Simulation summary

Sr/1H-WS2 free-standing monolayer with two adjacent top-face S monovacancies (one Sr atom), where it lands from below / r2SCAN+rVV10 / Sr Bader charge 1.51 e / Hirshfeld magnetic moment of Sr 0.00 Bohr magnetons / M_tot 0.0 Bohr magnetons / closest Sr–S distance 3.05 angstrom / closest Sr–W distance 3.29 angstrom